TM gives a neutral lattice vacancy in rhombohedral Po (R-3m) (supercell size: 32 atoms) a density of states within about 0.4 eV of the Fermi level of 0.588 states/eV per atom.
r2SCAN gives Y substituting for La in La2Au2Ga (P4/mbm) (1 in 12) a lattice constant a of 8.016 Å, a lattice constant c of 3.977 Å, a mean distance from the doped site to its 10 nearest neighbours of 3.202 Å and a change in volume per atom of -1.066 %.
r2SCAN predicts that rhombohedral IrLaBa2O6 (R-3) has a density of states within about 0.4 eV of the Fermi level of 0.297 states/eV per atom, a spin polarisation near the Fermi level of -92.73 % and a largest spin moment on one atom of 1.003 μB.
r²SCAN+SOC gives monoclinic Mo3Ta3C4N2 (P2) a computed band gap of 0.00 eV.
PET-MAD-S 1.6 (machine-learned potential) gives neutral lithium on the silver site (site 1 of 2) in tetragonal Ag3LiI4 (I-42m) (32-atom supercell, referenced to the pure elements) a formation energy of -2.20 eV.
PBEsol predicts that the tetragonal AlGaCa6 (100) surface (I4/mmm) (thickness t = 7.9 Å) has a work function of 3.03 eV.
r2SCAN gives Si substituting for Ga in GaAl2BAs4 (Pmm2) (1 in 4) a lattice constant a of 3.835 Å, a lattice constant b of 7.756 Å, a lattice constant c of 5.474 Å, a mean distance from the doped site to its 4 nearest neighbours of 2.418 Å and a change in volume per atom of -0.171 %.
PBEsol predicts that tetragonal Ta4TiC4 (I4/m) has a volume of 11.9 Å³/atom.
HSE06 gives the monoclinic GaPt2Si (001) surface (P21/m) (thickness t = 18.7 Å) a density of states within about 0.2 eV of the Fermi level of 0.243 states/eV per atom.
r2SCAN gives the (110) surface of InGa2As3 (C2221) (16.5 Å film) a computed band gap of 1.10 eV.
LDA predicts that the trigonal Pb2K2AsSb (11-20) surface (P3m1) (thickness t = 8.8 Å) has an electron affinity of 2.73 eV.
TM gives bismuth on the germanium site (site 2 of 3) in trigonal IrGe4 (P3121) (1/24 substitution) a density of states within about 0.4 eV of the Fermi level of 0.215 states/eV per atom.
PBEsol predicts that tetragonal Cu4Co3 (I4mm) has a lowest optical phonon at the zone centre (negative if imaginary) of 86.26 cm⁻¹.
rev-vdW-DF2 gives the hexagonal IrZrP (10-10) surface (P-62m) (thickness t = 16.6 Å) a work function of 3.55 eV.
MACE-MPA-0 (machine-learned potential) gives the tetragonal RhSbO4 (100) surface (I41md) (thickness t = 9.8 Å) a surface energy of 0.77 J/m2.
PBEsol predicts that the (001) surface of YZr4N4 (I4/m) (9.1 Å film) has a surface energy of 1.61 J/m2.
AM05 predicts that a neutral Au vacancy in Au2GeSb (R-3m) (28-atom cell, from the pure elements) (remark: doubtful: it includes the strain energy of another functional's geometry) has a formation energy of 0.23 eV.
HSE12s predicts that monoclinic Sn3InIr2Ca2 (Cm) has a density of states within about 0.2 eV of the Fermi level of 0.318 states/eV per atom.
r2SCAN gives N substituting for O (site 1 of 2) in Ca2VO3 (Immm) (1 in 24) (remark: doubtful) a computed widest gap near the Fermi level of 1.067 eV.
r²SCAN+D3(BJ) gives monoclinic Ga5InTeSe3S2 (Cm) a density of 4.834 g/cm³, a mean distance to the nearest neighbour of 2.424 Å, a lattice constant a of 16.56 Å, a lattice constant b of 3.798 Å, a lattice constant c of 12.13 Å and a β of the conventional cell of 126.6 °.
GFN1-xTB (tight binding) gives antimony on the germanium site (site 4 of 12) in monoclinic SnGe6Si (Cm) (1/36 substitution) a density of states within about 0.4 eV of the Fermi level of 0.157 states/eV per atom.
r2SCAN predicts that the monoclinic ZnHgSSe (010) surface (Pm) (thickness t = 6.0 Å) has an electron affinity of 4.13 eV.
HISS+SOC predicts that the monoclinic MgK2GeS4 (100) surface (C2) (thickness t = 7.1 Å) has an ionization energy of 5.71 eV.
SOGGA11 gives neutral oxygen at an interstitial site in tetragonal AlPd6Ta (P4/mmm) (supercell size: 32 atoms) a density of states within about 0.4 eV of the Fermi level of 0.315 states/eV per atom.